First-principles data

[r²SCAN+rVV10] rhombohedral ZnInAsS (R3m), (11-20) face: E_vac − E_VBM = 5.27 eV
[r²SCAN+U] triclinic Li4Ni3Mn3O12 (P-1): formation energy from the elements = -1.76 eV atom⁻¹